{"compound": "orthorhombic CuGeO3", "space_group": "Pmma", "system": "+4.5% shear strain between [001] and [100]", "method": "rev-vdW-DF2", "average DOS within approximately ±0.2 eV of the Fermi level [states/eV per atom]": 0.251, "spin polarization ratio near the Fermi energy [%]": -43.54, "maximum site-projected spin moment [μB]": 0.594, "elastic strain energy [meV per atom]": 1.800, "shearing stress (τ) [GPa]": 1.042}
{"compound": "Zr2TiCo3Cu6", "space_group": "Fmmm, #69", "system": "-0.8% equibiaxial strain in (001)", "method": "GAM", "average DOS within approximately ±0.4 eV of the Fermi level [states/eV per atom]": 0.389}
{"compound": "ordered Mg0.5Hg0.5MnS0.5Te1.5", "space_group": "Pm, #6", "method": "HSE06", "remark": "not the ground state", "total magnetic moment per atom [μ_B/atom]": 1.2}
{"compound": "YZn2SbO6", "space_group": "R3, #146", "method": "TASK", "remark": "doubtful", "hole conductivity effective mass (directional harmonic mean) [m_e]": 4.787}